Calculated properties

At the LDA (VWN) level, PtPd$_{2}$ [Cmcm] (-3% uniaxial strain along [001]) shows a density of states within about 0.2 eV of the Fermi level of 1.903 states/eV per atom.